Simulation summary

gaseous Ta(NtBu)(NH2), name: amido(tert-butylimido)tantalum | binary-encounter-Bethe (BEB) theory on G0W0 levels//ωB97X-D3(BJ) (remark: not checked against measurements) | total electron-impact ionization cross section at 50 eV 22.8 Å² | total electron-impact ionization cross section at 70 eV 23.5 Å² | total electron-impact ionization cross section at 100 eV 22.5 Å² | total electron-impact ionization cross section at 200 eV 17.5 Å² | total electron-impact ionization cross section at 500 eV 10.2 Å² | total electron-impact ionization cross section at 1000 eV 6.13 Å²
gaseous Mo(iPrCp)2H, name: hydridobis(isopropylcyclopentadienyl)molybdenum | binary-encounter-Bethe (BEB) theory on G0W0 levels//ωB97X-D3(BJ) (remark: not checked against measurements) | total electron-impact ionization cross section at 50 eV 48.6 Å² | total electron-impact ionization cross section at 70 eV 50.5 Å² | total electron-impact ionization cross section at 100 eV 48.4 Å² | total electron-impact ionization cross section at 200 eV 37.7 Å² | total electron-impact ionization cross section at 500 eV 21.8 Å² | total electron-impact ionization cross section at 1000 eV 13.2 Å²